monoclinic TiLu₂O₅ in C2/m, no. 12, without spin polarization | r2SCAN | density 7.97 g/cm³ | cohesive energy 7.14 eV/atom
orthorhombic RhSr₃O₅ in Pnnm, no. 58 | r2SCAN | density 5.68 g/cm³ | energy above competing phases 15 meV/atom | cohesive energy 5.16 eV/atom | states at Fermi level 0.24 per eV per atom
Y3Hf5Si5 in P4/mbm | r2SCAN | density 8.10 g/cm³ | cohesive energy 5.97 eV/atom | states at Fermi level 0.551 per eV per atom
hexagonal VIn₆Fe₃Zn₂O₁₈ in P6̄2m, no. 189 | r2SCAN+U | density 6.22 g/cm³ | energy above competing phases 6 meV/atom
cubic MnNiTe in F4̄3m, no. 216 | r2SCAN | density 7.45 g/cm³ | cohesive energy 3.71 eV/atom | states at Fermi level 0.035 per eV per atom
triclinic AlVO₅B in P1̄, no. 2 | r2SCAN+U | density 4.02 g/cm³ | energy above competing phases 23 meV/atom
V6ZnSn in P4/mmm | r2SCAN | density 6.88 g/cm³ | energy above competing phases 7 meV/atom | cohesive energy 4.19 eV/atom
tetragonal ZnLa₂SrO₅ in I4/mcm, no. 140 | r2SCAN | density 6.36 g/cm³ | energy above competing phases 36 meV/atom | cohesive energy 5.86 eV/atom
monoclinic Mg₂K₂TeO₆ in C2/m, no. 12 | r2SCAN | density 3.83 g/cm³ | energy above competing phases -31 meV/atom | cohesive energy 4.33 eV/atom
Cr4Co7Ga3 in R-3m | r2SCAN | density 8.63 g/cm³ | energy above competing phases 61 meV/atom | cohesive energy 3.99 eV/atom | states at Fermi level 0.61 per eV per atom
cubic Ga₂Sc₆B in Fm3̄m, no. 225 | r2SCAN | density 3.83 g/cm³ | energy above competing phases 70 meV/atom | cohesive energy 4.45 eV/atom | states at Fermi level 0.63 per eV per atom
YPd4Ga3 in R3 | r2SCAN | density 9.18 g/cm³ | energy above competing phases 78 meV/atom | cohesive energy 4.36 eV/atom | states at Fermi level 0.27 per eV per atom
Mg3InN3 in P2/m | r2SCAN | density 4.06 g/cm³ | energy above competing phases 48 meV/atom | cohesive energy 3.77 eV/atom
orthorhombic WRh₃O₈ in Immm, no. 71 | r2SCAN | density 8.01 g/cm³ | energy above competing phases 7 meV/atom | cohesive energy 5.30 eV/atom | states at Fermi level 0.13 per eV per atom
tetragonal GaCuGe₂As₄ in I4̄, no. 82 | r2SCAN | density 5.42 g/cm³ | energy above competing phases -7 meV/atom
tetragonal YGeO₃ in P4₁2₁2, no. 92, without spin polarization | r2SCAN | density 5.10 g/cm³ | cohesive energy 6.08 eV/atom